According to WC, Ti3CN2 (Immm) (remark: doubtful: it includes the strain energy of another functional's geometry) has a formation energy of -1.81 eV per atom.

At the PET-OMat-S+D3(BJ) (machine-learned potential) level, a nanosheet of H2P2ZrO6 (#164) (layer count 2) shows a cleavage energy of 0.39 J/m².

According to AM05, W2Al2BiSb (Amm2) has a density of states within about 0.4 eV of the Fermi level of 0.264 states/eV per atom.

At the r2SCAN level, the (111) facet of K2PtCl6-type rubidium hexachlorotellurate (18.3 Å slab) shows an ionization energy of 6.27 eV.

At the MACE-MPA-0 (machine-learned potential) level, Ti3Co3Si2Ge (#174) shows a volume of 13.2 Å³ per atom.

At the PBE level, the neutral Zr self-interstitial in ZrSnTe (#129) (simulation box of 24 atoms) shows a largest shift of a host atom of 0.363 Å.

According to PBEsol, the (010) surface of PbSi2Ge3 (Imm2) (18.3 Å film) has a mean distance to the nearest neighbour of 2.459 Å, a distance between the film's outermost nuclei of 17.59 Å and a shortest distance between two atoms of 2.377 Å.

According to r2SCAN, CsSnICl2 (#123) (remark: doubtful: the cell and its end members may not have kept one structure) has an energy of mixing from CsSnI3 and CsSnCl3 in the Pm-3m structure of 18.75 meV/atom.